* La2BiTe (Pmmn): r2SCAN+SOC density of states N(E) averaged over approximately EF ± 0.4 eV 0.524 states/eV per atom, E − E(I41/amd ordering) 3.637 meV atom⁻¹